DFT results

ZnTi₄N₂ (Cmcm)
functional: r²SCAN
reflectance (450 nm): 46 %
reflectance (550 nm): 53 %
reflectance (633 nm): 53 %
reflectance (650 nm): 53 %

Ca3Mg (P63/mmc)
functional: r²SCAN
reflectance (450 nm): 55 %
reflectance (550 nm): 67 %
reflectance (633 nm): 76 %
reflectance (650 nm): 79 %

Ba2Pd2Sn (C2/c)
functional: r²SCAN
reflectance (450 nm): 42 %
reflectance (550 nm): 51 %
reflectance (633 nm): 51 %
reflectance (650 nm): 51 %

NdAu2Ge2 (I4/mmm)
functional: r²SCAN
reflectance (450 nm): 51 %
reflectance (550 nm): 50 %
reflectance (633 nm): 51 %
reflectance (650 nm): 52 %

InNb (I4/mmm)
functional: r²SCAN
reflectance (450 nm): 55 %
reflectance (550 nm): 52 %
reflectance (633 nm): 55 %
reflectance (650 nm): 54 %

AgTi₂ (I4/mmm)
functional: r²SCAN
reflectance (450 nm): 60 %
reflectance (550 nm): 61 %
reflectance (633 nm): 60 %
reflectance (650 nm): 60 %

YZn4 (I4/mmm)
functional: r²SCAN
reflectance (450 nm): 42 %
reflectance (550 nm): 46 %
reflectance (633 nm): 66 %
reflectance (650 nm): 69 %

Ga₅IrSc₆ (Cmmm)
functional: r²SCAN
reflectance (450 nm): 51 %
reflectance (550 nm): 54 %
reflectance (633 nm): 57 %
reflectance (650 nm): 57 %

InZrAg₂ (Fm3̄m)
functional: r²SCAN
reflectance (450 nm): 41 %
reflectance (550 nm): 43 %
reflectance (633 nm): 45 %
reflectance (650 nm): 47 %

La₄Sb₂AsSe (P2/m)
functional: r2SCAN+rVV10
reflectance (450 nm): 34 %
reflectance (550 nm): 32 %
reflectance (633 nm): 33 %
reflectance (650 nm): 33 %

Pt₂RuSc₄ (R3̄m)
functional: r²SCAN
reflectance (450 nm): 42 %
reflectance (550 nm): 47 %
reflectance (633 nm): 55 %
reflectance (650 nm): 57 %

Mn₅B₃ (I4/mcm)
functional: r²SCAN
reflectance (450 nm): 52 %
reflectance (550 nm): 57 %
reflectance (633 nm): 58 %
reflectance (650 nm): 58 %

Nb8Ni2PdSb4 (I-42m)
functional: r²SCAN
reflectance (450 nm): 53 %
reflectance (550 nm): 54 %
reflectance (633 nm): 54 %
reflectance (650 nm): 54 %

HfSc₂Si₂ (P4/mbm)
functional: r²SCAN
reflectance (450 nm): 43 %
reflectance (550 nm): 44 %
reflectance (633 nm): 46 %
reflectance (650 nm): 45 %

Zr4Zn2S (C2/m)
functional: r²SCAN
reflectance (450 nm): 48 %
reflectance (550 nm): 48 %
reflectance (633 nm): 51 %
reflectance (650 nm): 52 %

Ca2Ir3O8 (R-3m)
functional: r²SCAN
reflectance (450 nm): 16 %
reflectance (550 nm): 11 %
reflectance (633 nm): 6 %
reflectance (650 nm): 5 %